DFT results

When CuAlSiSe4 (space group I-4) is calculated with PBE, the calculated direct band gap is 1.664 eV.
We ran PBEsol on MgAlSe2I (space group P2/m) (applied [001]–[010] shear of +5.4%) and found that its calculated VBM–CBM gap is 1.0 eV.
When Pb3F5I (space group Cmc21) (P = 3 GPa) is calculated with WC, the calculated VBM–CBM gap is 3.2 eV.
When Pt3Cu (space group Pmmm) (P = 7.5 GPa) is calculated with MEAM (force field), the lowest optical phonon frequency at Γ (imaginary shown as negative) is 93.35 cm⁻¹.
When an isolated sheet of WS2 is calculated with PBE+D3(BJ), the calculated direct band gap is 1.921 eV.
When Ga2AlSbAs2 (space group Imm2) is calculated with PBE0@PBE, the calculated VBM–CBM gap is 1.4 eV.
When ZrO2 (space group Fm-3m) (on the lattice of CeO2) is calculated with PBE, the orientationally averaged effective hole mass (harmonic average) is 0.716 mₑ, the elastic stiffness coefficient c11 is 306.7 GPa, the elastic stiffness coefficient c12 is -24.58 GPa and the elastic stiffness coefficient c44 is -8.90 GPa. Experiment gives unstrained ZrO2 (cubic, Fm-3m) a C11 of 410 GPa (single crystal), a C12 of 110 GPa (single crystal) and a C44 of 60 GPa (single crystal, Y2O3-stabilised, 4-20 wt% Y2O3).
We ran PET-OMat-S (machine-learned potential) on SrPtSb (space group P-6m2) and found that its lowest optical phonon frequency at Γ (imaginary shown as negative) is 42.12 cm⁻¹.